Formula; Space group; System; Functional; Result
Fe2(TeO3)3; Pnma; -; HSE06; calculated band gap 3.1 eV
YHf2N2; R-3m, No. 166; -; r2SCAN; "phonon-limited resistivity at 300 K along the best direction in r2SCAN 37.74 μΩ cm; ratio of the highest to the lowest resistivity by direction in r2SCAN 1.07; phonon-limited resistivity at 77 K by Ziman's formula in r2SCAN 4.88 μΩ cm; rise of the phonon-limited resistivity with temperature at 300 K in r2SCAN 0.405 % per K; Drude lifetime of the electrons at 300 K in r2SCAN 12.0 fs; plasma energy in r2SCAN 3.26 eV"
Cd2SF2; Cc, No. 9; -; r²SCAN+D4; volume 18 Å³/atom
Be3Nb2N4; P63/mmc; -; r2SCAN; energy of formation -1.2 eV/atom
KSr2(CN2)2; P3m1; -; r²SCAN+rVV10; "density 2.44 g/cm³; energy above competing phases 144 meV/atom; cohesive energy 5.14 eV/atom; states at Fermi level 0.10 per eV per atom"
Rb2Os2O9; P-1, No. 2; neutral vacant O site; r2SCAN; change of the net moment by a vacancy 1.99 μB
MgGa2GeO6; R3, No. 146; -; r2SCAN; bulk modulus 213 GPa
Sc3RhO6; R-3, No. 148; -; r2SCAN; net moment 0.0 μB/atom